Simulation summary

DFT (r2SCAN) predicts that YRhGe (P6̄2m) has a formation enthalpy of -1.02 eV/atom. DFT (r2SCAN) predicts that CaNiSn (P4/nmm) has a formation enthalpy of -0.49 eV/atom. DFT (r2SCAN) gives eakerite (Ca₂Al₂SnSi₆O₁₈(OH)₂·2H₂O) a formation enthalpy of -2.60 eV/atom. DFT (r2SCAN) gives Zr₄TaGa₃ (I4/mcm) a formation enthalpy of -0.56 eV/atom. r²SCAN+U predicts that Ba₂FeIrO₆ (P3̄m1) has a formation enthalpy of -2.14 eV/atom. DFT (r2SCAN) gives KTe₂O₆ (C2/m) a formation enthalpy of -1.26 eV/atom. DFT (r2SCAN) predicts that HfZrRhPd (F4̄3m) has a formation enthalpy of -0.71 eV/atom. r²SCAN+U predicts that Rb₂TlMo₃F₁₂ (C2/m) has a formation enthalpy of -2.77 eV/atom. DFT (r2SCAN) predicts that Zr3ZnAl (Cmcm) has a formation enthalpy of -0.29 eV/atom. DFT (r2SCAN) gives TaNb₂Mn₈Al (P3m1) a formation enthalpy of -0.09 eV/atom. r²SCAN+rVV10 predicts that C₈H₁₂O₄ (P1̄) has a formation enthalpy of -0.43 eV/atom. DFT (r2SCAN) gives CuTh₂(PO₄)₃ (C2/c) a formation enthalpy of -2.92 eV/atom. r²SCAN+rVV10 predicts that K₂Hg₂CdSe₄ (C2/m) has a formation enthalpy of -0.76 eV/atom. DFT (r2SCAN) predicts that FeNi4Pt (C2/m) has a formation enthalpy of -0.14 eV/atom. DFT (r2SCAN) predicts that CaYCu₂Ga₄ (Amm2) has a formation enthalpy of -0.49 eV/atom. DFT (r2SCAN) predicts that Y₄Rh₉Si₅ (R3̄m) has a formation enthalpy of -1.08 eV/atom. r²SCAN+rVV10 gives C2H10GaN (C2/c) a formation enthalpy of -0.12 eV/atom. r²SCAN+rVV10 gives TaNiSe₃ (P2₁/m) a formation enthalpy of -0.63 eV/atom. r²SCAN+rVV10 predicts that SrLa2Te4 (Imma) has a formation enthalpy of -1.84 eV/atom. DFT (r2SCAN) gives MgScTa₂N₄ (P2/m) a formation enthalpy of -1.50 eV/atom. DFT (r2SCAN) gives Li3ScSe3 (R-3) a formation enthalpy of -1.61 eV/atom. DFT (r2SCAN) gives K₄RuO₅ (C2) a formation enthalpy of -1.48 eV/atom. r²SCAN+U gives Sr2TiWO6 (P-1) a formation enthalpy of -3.03 eV/atom. r²SCAN+rVV10 predicts that Sr₂LaYS₄ (P2/m) has a formation enthalpy of -2.39 eV/atom. DFT (r2SCAN) predicts that Cs₃TlNp₂O₉ (P3̄m1) has a formation enthalpy of -2.32 eV/atom. DFT (r2SCAN) gives La₄HfN₅ (I4) a formation enthalpy of -1.60 eV/atom. DFT (r2SCAN) predicts that EuZn2Sn2 (P21/m) has a formation enthalpy of -0.40 eV/atom. DFT (r2SCAN) gives Ti₂Ni₂Ir₂GaAl (P4̄m2) a formation enthalpy of -0.78 eV/atom. DFT (r2SCAN) predicts that BaH₄I₂O₁₀·2H₂O (C2/c) has a formation enthalpy of -0.95 eV/atom. DFT (r2SCAN) gives Ti₂NiPt (P4/mmm) a formation enthalpy of -0.67 eV/atom. DFT (r2SCAN) gives CsNaTiF6 (Pbcm) a formation enthalpy of -3.51 eV/atom. DFT (r2SCAN) predicts that Rb₂Hf(PO₄)₂ (P3̄) has a formation enthalpy of -2.84 eV/atom.